Calculated properties

Crystal, Theory, Remark, Magnetic moment [μ_B/atom]
double perovskite Ba2CaO6Os, DFT (r2SCAN), the magnetic order is undecided, 0.2